At the r²SCAN+rVV10 level, BaSrNiZn (R3m) shows a unscreened plasma energy of free electrons of 2.65 eV, a lowest plasmon of 4.80 eV, a width of clear window above plasmon of 0.00 eV, a plasmonic quality −ε1/ε2 at 633 nm of 0.63, a sunlight absorbed by an opaque piece of 39 % and a daylight through a 10 nm film of 42 %. At the r²SCAN+rVV10 level, La4GaNTe (Cmcm) shows a volume of 28.3 Å³/atom.